{"compound": "MnPt4", "space_group": "I4/m", "method": "r²SCAN", "volume [Å³/atom]": 15.1}
{"compound": "Cu3Co(OH)6Cl2", "space_group": "P21", "method": "r²SCAN+U", "nearest neighbours (O–H) [Å]": 0.98, "nearest neighbours (Cu–O) [Å]": 1.97, "nearest neighbours (H–Cl) [Å]": 2.09, "nearest neighbours (Co–O) [Å]": 2.10}
{"compound": "Y3ScSe6", "space_group": "R-3", "method": "r²SCAN+rVV10", "hole mass (in the ab plane) [m_e]": 0.88, "hole mass (along c) [m_e]": 1.1}
{"compound": "KNa2P3O9", "space_group": "P-1", "method": "r²SCAN", "electron density of states mass [m_e]": 0.52, "effective density of conduction states at 300 K [per cm³]": 9.4e+18, "distance to the next conduction band [eV]": 1.88, "hole mass [m_e]": 4.8, "hole density of states mass [m_e]": 12, "effective density of valence states at 300 K [per cm³]": 1e+21}
{"compound": "BaMgAgAs2", "space_group": "I-4m2", "method": "r²SCAN", "bulk modulus [GPa]": 50}
{"compound": "Sr2NpMoO6", "space_group": "P2_1/c", "method": "r²SCAN+U", "energy above hull [meV/atom]": 33, "density [g/cm³]": 7.02}
{"compound": "La2CdB10O19", "space_group": "C2", "method": "r²SCAN shifted to the HSE06 gap", "refractive index at long wavelengths": 1.70, "electronic permittivity": 2.90, "refractive index at 589 nm": 1.72, "birefringence at long wavelengths": 0.058, "birefringence at 589 nm": 0.061, "Abbe number": 68}
{"compound": "NiGeP", "space_group": "P2_1/c", "method": "r²SCAN", "mean Bader charge (Ni) [e]": -0.03, "mean Bader charge (Ge) [e]": 0.41, "mean Bader charge (P) [e]": -0.37}
{"compound": "Mg4PdIn", "space_group": "I4/mcm", "method": "r²SCAN", "states at the Fermi level per eV per atom of its element (Pd 4d)": 0.13, "states at the Fermi level per eV per atom of its element (In 5s)": 0.084, "states at the Fermi level per eV per atom of its element (In 5p)": 0.46}
{"compound": "NbPd15Zn4", "space_group": "P4/mmm", "method": "r²SCAN", "interband ε2 (0.5 eV)": 133, "interband ε2 (0.75 eV)": 89, "interband ε2 (1 eV)": 37, "interband ε2 (1.25 eV)": 30, "interband ε2 (1.5 eV)": 30, "interband ε2 (2 eV)": 24}
{"compound": "Hf2MnZn", "space_group": "P4/mmm", "method": "r²SCAN", "quadrupole coupling size (Mn) [MHz]": 20.5, "highest NQR line (Mn) [MHz]": 6.16, "field gradient Vzz (Zn) [×10²¹ V/m²]": -0.05, "field gradient's asymmetry (Zn)": 0.00, "quadrupole coupling size (Zn) [MHz]": 0.146, "highest NQR line (Zn) [MHz]": 0.044}
{"compound": "YNiRu2B", "space_group": "P4/mmm", "method": "r²SCAN", "formation energy [eV/atom]": -0.37}